HSE run on monoclinic ZrO2, La substituting for Zr adjacent to Nb substituting for Zr (LaZr–NbZr), charge +1, spin 1/2, about C1 symmetry, nucleus: Zr with 7 O at 2.03 to 2.26 Å, 2.26 Å from the atom with the most spin (remark: a lower, rearranged state exists; the isotropic part lacks core polarization) finished: ⁹¹Zr anisotropic hyperfine coupling constant b (A∥ = a + 2b) = 0.21 MHz